First-principles data

Tl3I2Br (#187) by DFT (PBEsol) -> volume 38.7 Å³ per atom